First-principles data

When VMn2Pd6 in Fmmm is calculated with r²SCAN+SOC, the m_orb(V) for M ∥ c is 0.014 μB, the m_orb(Mn) for M ∥ c is 0.013 μB, the V orbital magnetic moment (spin quantization axis along a) is 0.019 μB and the Mn orbital magnetic moment (spin quantization axis along a) is 0.014 μB.
When orthorhombic NiCoGe2 in #26 is calculated with r²SCAN+SOC, the μ_orb of Co (spins ∥ b) is 0.029 μB and the Co orbital magnetic moment (spin quantization axis along a) is 0.022 μB.
We ran r²SCAN+SOC on rhombohedral Mn3Ni3S8 in #166 and found that its m_orb(Mn) for M ∥ c is 0.005 μB and its Mn orbital magnetic moment (spin quantization axis along a) is 0.004 μB.
When monoclinic Pt2Rh2Co3 in #12 is calculated with r²SCAN+SOC, the μ_orb of Rh (spins ∥ b) is 0.052 μB, the μ_orb of Pt (spins ∥ b) is 0.095 μB, the Rh orbital magnetic moment (spin quantization axis along [1 0 0.01]) is 0.051 μB and the Pt orbital magnetic moment (spin quantization axis along [1 0 0.01]) is 0.096 μB.
When monoclinic MnLaN3 in #12 is calculated with r²SCAN+SOC, the La orbital magnetic moment (spin quantization axis along [0.43 0 1]) is 0.003 μB and the μ_orb of La (spins ∥ b) is -0.002 μB.
We ran r²SCAN+SOC on monoclinic NiCrB in #12 and found that its Cr orbital magnetic moment (spin quantization axis along [0.51 0 1]) is -0.002 μB, its Ni orbital magnetic moment (spin quantization axis along [0.51 0 1]) is 0.007 μB and its μ_orb of Cr (spins ∥ b) is -0.004 μB.
When tetragonal Pt9Mn2Hf in #123 is calculated with r²SCAN+SOC, the m_orb(Hf) for M ∥ c is 0.004 μB, the m_orb(Mn) for M ∥ c is 0.025 μB, the Hf orbital magnetic moment (spin quantization axis along a) is 0.009 μB and the Mn orbital magnetic moment (spin quantization axis along a) is 0.025 μB.
When FeNi2Zn in P4/mmm is calculated with r²SCAN+SOC, the m_orb(Fe) for M ∥ c is 0.057 μB and the Fe orbital magnetic moment (spin quantization axis along a) is 0.048 μB.